When C$_{24}$H$_{22}$N$_{2}$O$_{22}$V$_{2}$ (P-1, no. 2) is calculated with r2SCAN+rVV10, the net magnetic moment μ is 0.0 μ_B/atom.